Crystal; Space group; System; Method; Remark; Result
MgIn8; -; (001) film, about 10 Å thick, with Al for the outermost In; DFT-r2SCAN; doubtful; density of states within about 0.2 eV of the Fermi level 0.359 states/eV per atom
Y2Sb; P4/nmm; (100) surface, 4.4 Å film; DFT (LDA); doubtful; density of states within about 0.2 eV of the Fermi level 1.522 states/eV per atom
Co8Ti(110); I4/mmm, no. 139; 10.5 Å thick film; DFT-r2SCAN; doubtful; "density of states within about 0.2 eV of the Fermi level 0.779 states/eV per atom; spin polarisation near the Fermi level -57.73 %; largest spin moment on one atom 1.883 μB"
CuPdHf; -; (110) thin film, ~7 Å thick, outermost Cu replaced by Mn; DFT-PBEsol; -; "density of states within about 0.2 eV of the Fermi level 0.888 states/eV per atom; spin polarisation near the Fermi level -32.70 %; largest spin moment on one atom 3.331 μB"
Ag2Gd; I4/mmm, no. 139; -; v2-sregTM; -; "density of states within about 0.2 eV of the Fermi level 0.482 states/eV per atom; mean Fermi velocity 4.905 10⁵ m/s; spin polarisation near the Fermi level 2.20 %; largest spin moment on one atom 6.870 μB"
VNbSi(001); Pnma, no. 62; 11.8 Å thick film; N12; -; density of states within about 0.2 eV of the Fermi level 0.680 states/eV per atom
Ni4Fe3Mn3(110); P4/mmm, no. 123; 5.2 Å thick film; DFT-HSE06; -; "density of states within about 0.2 eV of the Fermi level 0.168 states/eV per atom; spin polarisation near the Fermi level 26.24 %; largest spin moment on one atom 4.219 μB"
Ru2BaGe2; Fddd, no. 70; -; DFT-r2SCAN; -; density of states within about 0.2 eV of the Fermi level 0.267 states/eV per atom
TiMg(101); P4/nmm, no. 129; 8.2 Å thick film; DFT (LDA); -; density of states within about 0.2 eV of the Fermi level 0.992 states/eV per atom
Nb8Au; I4/mmm; (100) surface, 14.5 Å film; DFT-HSE06; -; density of states within about 0.2 eV of the Fermi level 0.824 states/eV per atom
Zn3Ni2Pd(110); P4/mmm, no. 123; 5.9 Å thick film; GAM; doubtful; density of states within about 0.2 eV of the Fermi level 0.407 states/eV per atom
AuPdCa2(010); P21/m, no. 11; 4.5 Å thick film; MS0; doubtful; density of states within about 0.2 eV of the Fermi level 0.536 states/eV per atom